Simulation summary

Formula & Space group & System & Theory & E$_f$ [eV atom⁻¹] \\
\hline
RuFeSi & Cmcm & - & DFT-r2SCAN & -0.35 \\
CuMgGe3N5 & P21 & - & DFT-r2SCAN & -0.27 \\
CuPdO2 & I41/amd & - & r2SCAN+U & -0.74 \\
CrAs & P4/nmm & - & r2SCAN+rVV10 & -0.29 \\
VCu$_3$S$_3$ & P2 & - & r2SCAN+rVV10 & -0.58 \\
Cu$_3$NiCo & R-3m & - & DFT-r2SCAN & 0.02 \\
GaRuMn$_3$Sb$_5$ & P3m1 & - & r2SCAN+rVV10 & -0.14 \\
Cu$_4$TiAs$_2$P$_2$ & P3m1 & - & r2SCAN+rVV10 & -0.31 \\
AgCu$_2$P$_2$ & P2$_1$/c & - & r2SCAN+rVV10 & -0.02 \\
ordered Cr$_2$Se$_{0.5}$S$_{2.5}$ & C2 & - & r2SCAN+rVV10 & -0.94 \\
Fe$_3$MgO$_4$ & Pmn2$_1$ & - & r2SCAN+U & -1.79 \\
V$_2$RuO$_6$ & P2$_1$/c & - & r2SCAN+U & -2.06 \\
NiMg$_2$P$_2$ & Pnma & - & r2SCAN+rVV10 & -0.49 \\
AuMnF$_3$ & I4/mmm & - & r2SCAN+U & -1.92 \\
Cs3MgInSn3 & Pnma & - & DFT-r2SCAN & -0.32 \\
Y2O2(O2) & C2/m & - & r2SCANh & -3.18 \\
wolframite-type NbScO$_4$ & - & - & DFT-r2SCAN & -3.36 \\
ordered TiGe$_{0.5}$Si$_{0.5}$ & Pmc2$_1$ & - & DFT-r2SCAN & -0.70 \\
Ac$_2$O$_3$ & P-3m1 & - & DFT-r2SCAN & -3.60 \\
ordered Ge$_{0.25}$Si$_{0.75}$ & C222$_1$ & - & DFT-r2SCAN & 0.01 \\
HfSc$_2$MnSe$_6$ & R-3 & - & r2SCAN+rVV10 & -1.63 \\
La$_7$As$_8$ & P-1 & - & r2SCAN+rVV10 & -1.69 \\
CsRbAu2 & R-3m & - & DFT-r2SCAN & -0.29 \\
Mg19SiO2N10 & P63/mmc & - & DFT-r2SCAN & -1.02 \\
HfMo2O5 & C2/c & - & DFT-r2SCAN & -2.52 \\
Nb$_2$SiO$_5$ & P-1 & - & DFT-r2SCAN & -2.73 \\
SnCoO$_4$ & R-3m & - & r2SCAN+U+rVV10 & -1.17 \\
Sr2SbF & C2/m & - & DFT-r2SCAN & -2.22 \\
WMnSrO$_6$ & P-1 & - & r2SCAN+U & -2.44 \\
TiPdO$_4$ & P2$_1$/c & NM calculation & DFT-r2SCAN & -1.86 \\
KTmAgO2 & R3m & - & DFT-r2SCAN & -2.17 \\
Al$_2$GaLiAs$_2$Se$_2$ & Pmc2$_1$ & - & DFT-r2SCAN & -0.89 \\